- tetragonal lanthanum silver oxide (La2AgO4) (I4/mmm, #139): HSE06 ΔE_f -2.52 eV per atom
- MnMo2O7 (C2/c): r2SCAN ΔE_f -2.05 eV per atom
- monoclinic chromium gallium germanide (CrGa4Ge) (C2, #5): r2SCAN ΔE_f -0.04 eV per atom
- tetragonal Cu4AuPO4 (P4/nmm, #129): r2SCAN+rVV10 ΔE_f -0.87 eV per atom
- ZrNiP2 (P4/nmm): r2SCAN ΔE_f -1.02 eV per atom
- orthorhombic yttrium titanium nitride (YTiN) (Pmmn, #59): r2SCAN ΔE_f -1.31 eV per atom
- Ta2NbO8 (C2/m): r2SCANh ΔE_f -2.86 eV per atom
- monoclinic Cu2AsF (P2_1, #4): r2SCAN+rVV10 ΔE_f -0.71 eV per atom
- Sc2CS (R-3m): r2SCAN+rVV10 ΔE_f -1.58 eV per atom
- orthorhombic nickel rhodium selenide (NiRhSe4) (Pca2_1, #29): r2SCAN ΔE_f -0.38 eV per atom
- orthorhombic nickel gallium arsenide (Ni3GaAs3) (Pmn2_1, #31): r2SCAN+rVV10 ΔE_f -0.32 eV per atom
- tetragonal K2Li10Ca7B48F12 (P4/mmm, #123), no spin: r2SCAN+rVV10 ΔE_f -1.23 eV per atom